crystal & space group & system & method & remark & result & measured \\
\hline
Rh & Fm-3m & in shear on (111) along [1-10], other stresses relaxed & DFT (r2SCAN) & - & distance between the Rh-Rh neighbours that the load stretches most (at 0% shear strain) 2.687 Å; distance between the Rh-Rh neighbours that the load stretches most (at 1.4% shear strain) 2.702 Å; distance between the Rh-Rh neighbours that the load stretches most (at 3.5% shear strain) 2.726 Å; distance between the Rh-Rh neighbours that the load stretches most (at 7% shear strain) 2.771 Å; distance between the Rh-Rh neighbours that the load stretches most (at 10.5% shear strain) 2.824 Å; distance between the Rh-Rh neighbours that the load stretches most (at 12.2% shear strain) 2.854 Å & - \\
the aqueous cleavage of the Si-N bond of Si(NH2)3-N(SiH3)2 (a cluster model of silicon nitride) by HF2⁻ with NH4⁺ & - & 3 further explicit waters, etchant at 1 mol/L, its parts already together, associative path & ωB97M-V/C-PCM//B3LYP-D4 & this method missed its lab check; probably overstates the barrier, as another protonated group would leave first; a lower path may exist; ωB97M-V's Si-N barriers are far below those from measured etch rates & Gibbs energy barrier at 25 °C (largest rise from the reactants or any minimum reached first, even off the path) 104.4 kJ/mol; log10 of the Eyring rate per bond in s⁻¹ (25 °C, 1 mol/L of preassociated etchant) -5.5 & - \\
dinickel silicide (Ni$_2$Si) & #62 & (011) surface plane, outer planes as cut: Ni2/Ni2/Si2/Si2 at depths of 0.0/0.9/1.0/1.9 Å, axes: 5.0 × 3.7 × 7.0 Å & rev-vdW-DF2 & not checked against measurements & work function 4.83 eV & Ni2Si (Pnma): work function = 4.94 eV \\
ordered Hf$_{0.5}$Zr$_{0.5}$O$_2$ & #7 & copper substituting for hafnium, net spin 3 μB at charge +2 and 4 μB at charge +1, in a metastable form at charge +2 & hybrid DFT (HSE06) & the same atoms are lower as another defect; may be a broken-symmetry spin state; one charge is never the lowest (negative U); the spin is unsure; such values missed their lab check & effective phonon energy (charge +2, along the +2/+1 configuration coordinate) 26 meV; relaxation energy (charge +1, from the geometry of charge +2) 0.98 eV; Huang Rhys factor (charge +1, from the geometry of charge +2) 27; effective phonon energy (charge +1, along the +2/+1 configuration coordinate) 29 meV & - \\
the aqueous cleavage of the Si-N bond of Si(OH)3-NHSiF3 (a cluster model of silicon nitride) by HF with H3O⁺ & - & 3 further explicit waters, etchant at 1 mol/L, its parts already together, associative path & ωB97M-V/SMD//B3LYP-D4 & this method missed its lab check & electronic energy of the third intermediate relative to the separated reactants (adduct) -63.5 kJ/mol; electronic energy of the fourth transition state relative to the separated reactants (Si-N breaks and H transfer) -52.7 kJ/mol; electronic energy of the product complex relative to the separated reactants -96.7 kJ/mol & - \\
N + O system (two neutral atoms in free space) & - & lowest electronic state found, classical scattering by the repulsive part of the potential, O striking N at rest, by laboratory energy & scalar-relativistic r²SCAN & not checked against measurements & nuclear stopping cross section (at 214 eV) 121 eV Å²; nuclear stopping cross section (at 643 eV) 210 eV Å²; nuclear stopping cross section (at 2142 eV) 281 eV Å²; nuclear stopping cross section (at 6427 eV) 283 eV Å² & - \\
perovskite polymorph of LaAlO$_3$ & - & (111) film at 0% biaxial strain, space group C2/c & DFT (PBEsol) & not checked against measurements & lowest zone-center optical phonon (20-atom cell, no LO-TO splitting) 39 cm-1; highest zone-center optical phonon (20-atom cell, no LO-TO splitting) 752 cm-1 & - \\
a-SiO$_2$ slab with 4.1 surface OH per nm² & - & reaction O-H* + HfCp2Cl2 → O-Hf(C5H5)Cl2* + CpH (HfCp2Cl2 = dichlorobis(cyclopentadienyl)hafnium) at a full inhibitor layer of bis(dimethylamino)dimethylsilane (bound by SiMe2(NMe2)2 + H* → SiC4H12N* + C2H7N; 2.1 per nm²), less one molecule per cell,, 1.45 nm² cell, gas at 10 Pa & transition-state theory on optB88-vdW//r²SCAN+rVV10 & not checked against measurements; one patch of a glass that a learned potential made; the reference layer relaxed to a lower form; the slab has a lower form; with estimated vibrations & log10 of the net rate per site in s⁻¹, ignoring competing reactions (150 °C) -5.1; log10 of the net rate per site in s⁻¹, ignoring competing reactions (250 °C) -4.4; log10 of the net rate per site in s⁻¹, ignoring competing reactions (350 °C) -3.9 & - \\
clean TiC(100) surface with an adsorbed Au_6 cluster & - & lowest form found, unreacted with the surface & r²SCAN+rVV10 & this method missed its lab check & binding energy per atom against isolated adatoms (positive if bound) 0.78 eV; energy to detach one atom as an isolated adatom 1.04 eV; energy per atom relative to the bulk metal 0.60 eV; binding energy per atom against free atoms (positive if bound) 3.22 eV; energy to split into adsorbed clusters of 4 and 2 atoms 1.43 eV; energy to split into adsorbed clusters of 3 and 3 atoms 0.81 eV & - \\
layered hexagonal (held flat) AlN with Sc on 41.7% of the cation sites, with the dopants filling whole columns along c & - & stress-free, Al28Sc20N48 cell & HSE06 on r²SCAN+rVV10 geometries & this method missed its lab check & computed band gap (counting any defect levels) 2.30 eV & - \\
gaseous Ti(GeH3)Cl3⁻ & - & doublet, anion of: trichloro(germyl)titanium & ωB97X-D3(BJ) & - & Ti-Ge distance 2.598 Å; shortest Ti-Cl distance (center to ligand) 2.263 Å; longest Ti-Cl distance (center to ligand) 2.281 Å; smallest Cl-Ti-Cl angle 108 degrees; largest Cl-Ti-Cl angle 120 degrees; smallest Cl-Ti-Ge angle 101 degrees & - \\
the reaction Ru(CH2CHCHCH)(PhEt)* → Ru(PhEt)* + CH2CHCHCH* on Ru(10-11) & - & PhEt: ethylbenzene & harmonic transition-state theory on rev-vdW-DF2 & this method missed its lab check on barriers; the saddle has no imaginary mode on a rigid slab; the barrier may be too low, as DFT didn't follow the whole path & log10 of the forward rate constant in s⁻¹ (200 °C) 10.1; log10 of the forward rate constant in s⁻¹ (300 °C) 10.7; log10 of the forward rate constant in s⁻¹ (400 °C) 11.0; log10 of the backward rate constant in s⁻¹ (300 °C, per site at unit coverages) 7.4 & - \\
a-InZnO (In:Zn = 2:1) & - & In atom (bonded to 6 O; 3.16 Å from the defect) at interstitial H (charge +1; as a hydroxyl; nearest metals In at 2.6 Å, Zn at 2.6 Å, In at 2.7 Å, In at 3.1 Å and In at 3.2 Å) & HSE06 on r²SCAN geometries & such values missed their lab check, which had only other elements; a learned potential made the glass; includes a lasting rearrangement of the glass; the sign means little, as η is near 1 & quadrupole coupling C_Q of ¹¹⁵In -301 MHz & - \\
gaseous PbO & - & name: lead monoxide & ωB97M-V//ωB97X-D3(BJ) & - & Pb 6p share of the extra electron's orbital in the relaxed anion 81 %; O 2p share of the extra electron's orbital in the relaxed anion 14 %; share of the extra electron's orbital in the relaxed anion that lies outside the free atoms' occupied shells 5 %; root-mean-square radius of the extra electron's orbital in the relaxed anion 2.4 Å & - \\
β-Si$_3$N$_4$(0001) with 6.0 NH$_2$/nm² and 6.0 NH/nm² & - & band of the rock of NH2 bonded to Si (one mode per cell) at the reacting site before the step N-MoCl4* + NH3 → N-MoCl3(NH2)* + HCl (earlier: MoCl5 binds at N-H and loses Cl as HCl; one surface proton had also moved), 1.5 nm² cell & r²SCAN+rVV10 & such values missed their lab check in r2SCAN+rVV10; less sure, as it couples to atoms that were held & harmonic wavenumber 881 cm-1; harmonic wavenumber with D in place of H 663 cm-1 & - \\
non-crystalline In–Ga–Zn oxide with [In]:[Ga]:[Zn] = 1:2:1 & - & Ga atom (bonded to 5 O at 1.85 to 2.04 Å) (the higher in coupling of 2 such), defect-free, quenched sample 2 & DFT (r2SCAN) & such values missed their lab check; a learned potential made the glass & quadrupole coupling C_Q of ⁷¹Ga 13.2 MHz; field-gradient asymmetry η 0.32 & - \\
Al$_5$W & #182 & atomic site-swapping disorder, long-range order parameter 0.74, where 1 is ordered and 0 random & DFT (PBEsol) & - & density of states at the Fermi level 0.34 states/(eV atom); energy above the perfect crystal 0.082 eV/atom & - \\
reaction OH* → H* + O* on Si-terminated tetragonal MoSi2(112) precovered with 14.5 O per nm² & - & 1.24 nm² cell & harmonic transition-state theory on RPBE//rev-vdW-DF2 & the surface itself rearranges; the layer rearranges into a lower form than its reference; the layer has a lower arrangement that the search missed; counts from the reactant's rearranged layer; the top may be too high, as its layer is in a higher form than the reactant's; may include a further rebuilding of the surface & log10 of the forward rate constant in s⁻¹ (200 °C) -1.1; log10 of the forward rate constant in s⁻¹ (300 °C) 1.3; log10 of the forward rate constant in s⁻¹ (400 °C) 2.9 & - \\
gas-phase abstraction Ru(chd)(CO)3 + OH → Ru(cyclo[CH2CHCHCHCHCH])(CO)3 + H2O & - & chd: 1,3-cyclohexadiene & r²SCAN-D4//ωB97X-D3(BJ) & the same calculation in ωB97M-V missed its lab check on activation energies & activation enthalpy at 298 K (from separated reactants, doublet path) -34.0 kJ/mol & - \\
clean cubic TaN(100) in a distorted geometry & - & O atom (bonded to C, and to Ta of the surface; accepting an H bond from O) of intact adsorbed acetylacetone (enol), coverage 0.65 per nm² & RPBE ΔSCF on r²SCAN+rVV10 geometries & its lab check passed, but had no case like this; the thin slab distorts; the surface is metastable, as it has a lower form; the slab is probably too thin, so it may be 0.4 eV off; at best metastable, as a reacted form is lower & core-level O 1s binding energy (from the Fermi level, calibrated to one measured line) 531.72 eV & - \\
reaction SiH4* → SiH3* + H* on Ni/Si-terminated NiSi(111) precovered with 1.9 (Cp) per nm² & - & 1.54 nm² cell & RPBE//rev-vdW-DF2 & the surface itself rearranges; the clean surface's cell may differ in width; the clean surface's value is doubtful; it binds differently on the clean surface & energy of the transition state less that on the clean surface, both relative to the gas -0.18 eV & - \\
amorphous In-Ga-Zn oxide (In:Ga:Zn = 1:3:2) & - & O atom (neighbours Ga at 1.87 Å (which has 5 O), Ga at 1.90 Å (4 O), Zn at 1.98 Å (4 O); 3.96 Å from the defect) at an O vacancy (charge +2; the missing O was bonded to 1 In, 1 Ga and 1 Zn; nearest metals In at 2.2 Å, Ga at 2.5 Å, Zn at 2.7 Å, Zn at 3.0 Å and Ga at 3.8 Å), 1 eV broadening, energy scale calibrated to ZnO's measured peak & r²SCAN with half a core hole & such values missed their lab check; a learned potential made the glass; includes a lasting rearrangement of the glass & onset of the O K-edge absorption (where the cross-section reaches 0.25 Mb) 532.45 eV; centroid of the O K-edge absorption (over 528 to 548 eV) 539.18 eV; peak energy of the O K-edge absorption (1st of 4 peaks) 535.1 eV; peak energy of the O K-edge absorption (2nd of 4 peaks) 536.6 eV; peak energy of the O K-edge absorption (3rd of 4 peaks) 539.7 eV; peak energy of the O K-edge absorption (4th of 4 peaks) 541.5 eV & - \\
Ge-doped antipolar o-ZrO$_2$ (Pbca) with Ge on 3.12% of cation sites and 3.12% of O sites vacant without charge compensation & - & stress-free, one quasi-random Zr31GeO62 cell & HSE06 on r²SCAN+rVV10 geometries & not checked against measurements & energy relative to the polar Pca21 phase 6.5 meV per formula unit & - \\
removal of one chlorine atom from an isolated WF$_2$Cl$_4$ molecule to leave WF$_2$Cl$_3$ & - & - & ωB97M-V//ωB97X-D3(BJ) & not checked against measurements & bond dissociation energy at 0 K 2.19 eV & - \\
low-density amorphous structure of InGaZnO$_4$ at 4.75 grams per cubic centimetre & - & metal with a share of the trapped electrons at interstitial H (charge -1; with two electrons trapped on metals) & HSE06 ΔSCF on r²SCAN geometries & not checked against measurements; a learned potential made the glass; without the cell's charged background, about 0.2 eV higher per unit of positive charge; some sites may ionize in a larger cell; some sites include a lasting rearrangement of the glass; most sites are probably less stable than at charge +1 & core-level In 3d binding-energy shift (relative to its element's mean in the defect-free film, mean over 32 sites where that is In) -0.67 eV; core-level In 3d binding-energy shift (relative to its element's mean in the defect-free film, lowest of 32 sites where that is In) -1.74 eV; core-level In 3d binding-energy shift (relative to its element's mean in the defect-free film, highest of 32 sites where that is In) -0.02 eV; core-level In 3d binding-energy shift (relative to its element's mean in the defect-free film, mean over the 6 sites where it's bonded to 2 O) -0.60 eV; core-level In 3d binding-energy shift (relative to its element's mean in the defect-free film, mean over the 17 sites where it's bonded to 3 O) -0.65 eV; core-level In 3d binding-energy shift (relative to its element's mean in the defect-free film, mean over the 6 sites where it's bonded to 4 O) -0.78 eV & - \\
cubic strontium titanate & - & aluminum substituting for strontium & hybrid DFT (HSE06) & - & distance from the Al atom to its nearest neighbour, O (charge +1) 1.83 Å; displacement of the Al atom from the lattice site (charge +1) 1.17 Å & - \\
CCHNHC_ads on nickel (111) & - & - & rev-vdW-DF2 & this method missed its lab check & formation energy (against CH4(g), NH3(g) and H2(g)) 4.07 eV & - \\
MoOF$_4$_ads on molybdenum (111) & - & - & optB88-vdW//rev-vdW-DF2 & the same calculation in rev-vdW-DF2 missed its lab check on binding energies; some starts fell apart, so it may be short-lived & harmonic free energy of adsorption at 10 Pa (200 °C) -3.34 eV; harmonic free energy of adsorption at 10 Pa (300 °C) -3.07 eV; harmonic free energy of adsorption at 10 Pa (400 °C) -2.79 eV & - \\
(100)-oriented β-ZrF$_4$ surface & - & reaction Zr* + 4 F* + 2 SiCl4(g) → Zr vacancy + ZrF2Cl2(g) + 2 SiFCl3(g) at a top Zr atom (originally bonded to 6 F), 1.54 nm² cell & ωB97M-V//r²SCAN+rVV10 & r2SCAN+rVV10 missed its lab check on which materials etch & overall reaction energy per atom removed 2.88 eV & - \\
the transition state of the gas-phase reaction Ti(N(CH3)2)4 + C6H5OH → Ti(OC6H5)(N(CH3)2)3 + HN(CH3)2 & - & singlet path; second reactant: a molecular model of a phenolic hydroxyl; surface modeled: an oxidised carbon mask, or a resist & ωB97X-D3(BJ) & - & magnitude of the imaginary frequency 444 cm-1; total Hirshfeld charge on the first reactant's atoms 0.07 e & - \\
2H-tungsten disulfide & #194 & germanium substituting for sulfur & DD-RSH-CAM & - & highest stable charge 0.00 e; lowest stable charge -2 e & - \\
AlMe2Cl adsorbed on Si(100)-(2×1), with one NH2 and one H on each dimer, and every NH2 on the same side of the row & - & coverage 0.85 per nm², intact & r²SCAN+rVV10 & - & net Bader charge on the adsorbate 0.00 e; vacuum level shift on adsorption 0.66 eV & - \\